Computed values

| Crystal | Space group | Method | Maximum site-projected spin moment [μB] |
|---|---|---|---|
| CuAlF6 | R-3 | r²SCAN | 1.205 |
| NiAg2Mn2O6 | R3 | r²SCAN | 2.850 |